{"compound": "VNbO4", "space_group": "I4_1md", "method": "PET-OMat-S (machine-learned potential)", "mean atomic volume [Å³/atom]": 12}
{"compound": "NbPdSi", "space_group": "Pnma", "system": "(001) surface, 3.7 Å film", "method": "DFT-PBE", "surface formation energy [J/m²]": 2.1}
{"compound": "HfGe3Si2N8", "space_group": "Pm", "method": "DFT-PBE", "calculated band gap [eV]": 2.3}
{"compound": "Cs2KTeH", "space_group": "P4/mmm", "method": "PET-OMat-S (machine-learned potential)", "largest normal-mode wavenumber at the simulation cell's Brillouin-zone center [cm-1]": 690.7}
{"compound": "ordered InTe0.5Se0.5", "space_group": "P4/mmm", "system": "neutral Te-site vacancy, 32-atom cell, chemical potentials of the pure elements", "method": "DFT-PBEsol", "remark": "doubtful: it includes the strain energy of another functional's geometry", "E_f [eV]": 1.3}
{"compound": "Cs2LiSbCl6", "space_group": "P4/mmm", "system": "neutral H interstitial, 30-atom cell, chemical potentials of the pure elements", "method": "AM05", "E_f [eV]": 0.5}
{"compound": "Sn2CGe", "space_group": "R3m", "system": "(11-20) surface, 7.8 Å film", "method": "DFT-PBEsol", "ionization potential (IP) [eV]": 4.3}
{"compound": "Ga5P4As", "space_group": "Cm", "method": "MACE-MPA-0+D3(BJ) (machine-learned potential)", "softest optical mode frequency at q = 0 (negative if unstable) [cm-1]": 76.56}
{"compound": "ordered Ta0.5Nb0.5C", "space_group": "P-6m2", "system": "neutral Nb-site vacancy, 32-atom cell, chemical potentials of the pure elements", "method": "MACE-MPA-0 (machine-learned potential)", "E_f [eV]": 4.4}
{"compound": "AlSb", "space_group": "F-43m", "system": "neutral F interstitial, 32-atom cell", "method": "DFT-PBE", "largest host-atom relaxation distance [Å]": 0.518}
{"compound": "AlGaAs2", "space_group": "Cm", "method": "r2SCAN+D3(BJ)", "calculated band gap [eV]": 1.6}
{"compound": "lithium osmate (LiOsO3)", "space_group": "R-3c", "system": "Re on the Os site, sublattice concentration 1/8", "method": "DFT-r2SCAN", "DOS within ~0.4 eV of EF [states/eV per atom]": 0.530}
{"compound": "Ge7SeTe6", "space_group": "R3", "system": "neutral Se-on-Te antisite (site 1 of 2), 28-atom cell, chemical potentials of the pure elements", "method": "SCAN", "remark": "doubtful: it includes the strain energy of another functional's geometry", "E_f [eV]": -0.2}
{"compound": "hexagonal close-packed magnesium metal", "system": "(0001) surface plane, 7.7 Å thick layer", "method": "PET-OMat-S (machine-learned potential)", "surface formation energy [J/m²]": 0.5, "measured": "Mg (P63/mmc): mean surface energy = 0.79 J/m²"}
{"compound": "GaAl5Sb3As3", "space_group": "Pm", "method": "DFT-PBEsol", "mean atomic volume [Å³/atom]": 26}
{"compound": "TaSi2", "system": "(0001) film, about 9 Å thick", "method": "optB86b-vdW", "DOS within ~0.2 eV of EF [states/eV per atom]": 0.736}
{"compound": "YScPt2Bi2", "space_group": "P-4m2", "system": "Sn on the Bi site (site 2 of 2), sublattice concentration 1/8", "method": "r2SCAN+rVV10", "ΔE_sub [eV]": -0.4}
{"compound": "Ir2PtNiSi4", "space_group": "Pm", "system": "Ga on the Si site (site 4 of 4), Ga doping level: 25%", "method": "DFT-r2SCAN", "DOS within ~0.4 eV of EF [states/eV per atom]": 0.277}
{"compound": "Nb2Mo2Se3S3", "space_group": "Pm", "method": "PET-OMat-S (machine-learned potential)", "ΔHf [eV atom⁻¹]": -0.8}
{"compound": "Bi3SbSeTe5", "space_group": "Cm", "method": "MACE-MPA-0+D3(BJ) (machine-learned potential)", "mean atomic volume [Å³/atom]": 33}
{"compound": "ordered Ga0.6Al0.4As", "space_group": "Cm", "system": "Cd on the Ga site (site 1 of 3), sublattice concentration 1/9", "method": "DFT-r2SCAN", "remark": "doubtful", "ΔE_sub [eV]": 1.2}
{"compound": "TiPdSi2", "space_group": "Pmc2_1", "system": "(010) surface plane, 4.8 Å thick layer", "method": "DFT-PBEsol", "electron affinity [eV]": 4.6}
{"compound": "cesium hexafluorohafnate (Cs2HfF6)", "space_group": "P-3m1", "method": "DFT-r2SCAN", "remark": "doubtful: it includes the strain energy of another functional's geometry", "ΔHf [eV atom⁻¹]": -3.7}
{"compound": "ordered Cd0.2Hg0.8Se", "space_group": "I-4m2", "system": "(100) surface plane, 8.9 Å thick layer", "method": "AM05", "electron affinity [eV]": 4.6}